Computed values

1. CH3 adsorbed on Ir(211) precovered with 1.8 CH2CHCH2 per nm², 1.09 nm² cell: rev-vdW-DF2 Bader net charge Q_ads -0.19 e, Δφ on adsorption -0.07 eV, upper end of the adsorbate's harmonic vibrational spectrum 3017 cm-1
2. SiFI* on tetragonal MoSi₂(110) (Mo/Si termination): rev-vdW-DF2 (remark: some starts fell apart, so it may be short-lived) Bader net charge Q_ads -0.22 e, adsorbate-induced work function change, one adsorbate per 1.25 nm² 0.16 eV, upper end of the adsorbate's harmonic vibrational spectrum 808 cm-1
3. SiH2Cl2 adsorbed on Si-terminated IrSi(011) (axes b < a < c) precovered with 2.5 CH2CHCH2 per nm², slab cell with a surface area of 1.57 nm²: rev-vdW-DF2 Bader net charge Q_ads -0.02 e, Δφ on adsorption 0.20 eV, upper end of the adsorbate's harmonic vibrational spectrum 2207 cm-1
4. Ni(CH2CHCH2)Cp adsorbed on Ni/Si-terminated NiSi(111) precovered with 2.6 Si per nm², 1.16 nm² cell: rev-vdW-DF2 Bader net charge Q_ads -1.23 e, Δφ on adsorption -0.81 eV
5. dicobalt hexacarbonyl tert-butylacetylene adsorbed on amorphous HfO2 with 6.7 F per nm², coverage 0.84 per nm², intact: r²SCAN+rVV10 (remark: one small patch, and a learned potential made the glass; the surface is metastable, as it has a lower form) sum of the net atomic Bader charges over the adsorbate 0.00 e, shift in the local vacuum level above the surface upon adsorption -0.58 eV
6. CH₃-precovered Mo(110) (7.1 CH₃ per nm²) with adsorbed MoO₂I₂, slab cell with a surface area of 1.12 nm²: rev-vdW-DF2 Bader net charge Q_ads -2.02 e, Δφ on adsorption 1.15 eV, upper end of the adsorbate's harmonic vibrational spectrum 533 cm-1
7. SiH₃SiHSiH₃ adsorbed on silicon-terminated PtSi(011) (lattice axes b < a < c) with a precoverage of 5.1 F per nm², slab cell with a surface area of 1.58 nm²: rev-vdW-DF2 Bader net charge Q_ads 0.38 e, Δφ on adsorption -0.24 eV, upper end of the adsorbate's harmonic vibrational spectrum 2189 cm-1
8. O₂ on GaAs(110) where each outermost Ga holds one OH and each outermost As holds one H, adsorbed without dissociation, 0.74/nm²: r²SCAN+rVV10 (remark: the surface is metastable, as it has a lower form; a bond of the surface opens) sum of the net atomic Bader charges over the adsorbate -1.35 e, shift in the local vacuum level above the surface upon adsorption -0.06 eV, modulus of the adsorbate's Hirshfeld-projected spin magnetic moment 0.00 μB
9. CH₃CH₂OH adsorbed on a (111) rhodium surface already carrying 1.9 ethylcyclopentadienyl ligands per square nanometer, slab cell with a surface area of 1.57 nm²: rev-vdW-DF2 Bader net charge Q_ads -0.08 e, Δφ on adsorption 0.18 eV, upper end of the adsorbate's harmonic vibrational spectrum 3263 cm-1
10. atomic Ru adsorbed on Ru(0001) precovered with 3.9 CO per nm², slab cell with a surface area of 1.02 nm²: rev-vdW-DF2 Bader net charge Q_ads -0.01 e, Δφ on adsorption -0.37 eV, upper end of the adsorbate's harmonic vibrational spectrum 213 cm-1
11. NF₃ on alpha-cristobalite SiO₂(101) bearing 4.9 surface F per nm², adsorbed without dissociation, 0.61/nm²: r²SCAN+rVV10 sum of the net atomic Bader charges over the adsorbate 0.00 e, shift in the local vacuum level above the surface upon adsorption -0.01 eV
12. Zr(CH3)2 adsorbed on Al-terminated D023-ZrAl3(110): rev-vdW-DF2 Bader net charge Q_ads -0.36 e, adsorbate-induced work function change, one adsorbate per 1.47 nm² -0.52 eV, upper end of the adsorbate's harmonic vibrational spectrum 2972 cm-1
13. NH₂ adsorbed on GaN(0001) with 3/4 ML Cl (three Cl per four top Ga atoms), adsorbed without dissociation, 0.95/nm²: r²SCAN+rVV10 (remark: distant slab atoms move, so it may depend on the cell's size; the slab has an unscreened polarization field) sum of the net atomic Bader charges over the adsorbate -0.04 e, shift in the local vacuum level above the surface upon adsorption -0.12 eV, modulus of the adsorbate's Hirshfeld-projected spin magnetic moment 0.69 μB
14. CH₂C(C)O/RuAl(110) with mixed Al/Ru termination: rev-vdW-DF2 Bader net charge Q_ads -1.52 e, adsorbate-induced work function change, one adsorbate per 1.01 nm² 0.02 eV, upper end of the adsorbate's harmonic vibrational spectrum 3138 cm-1
15. Al(CH3)Cl adsorbed on Al/Cu-terminated η2-CuAl(001) (axes b < c < a): rev-vdW-DF2 Bader net charge Q_ads -0.06 e, adsorbate-induced work function change, one adsorbate per 1.23 nm² 0.22 eV, upper end of the adsorbate's harmonic vibrational spectrum 3015 cm-1
16. atomic C adsorbed on Al/Co-terminated CoAl(110) precovered with 6.6 Al(CH3) per nm², 0.91 nm² cell: rev-vdW-DF2 Bader net charge Q_ads -1.55 e, Δφ on adsorption -0.13 eV, upper end of the adsorbate's harmonic vibrational spectrum 873 cm-1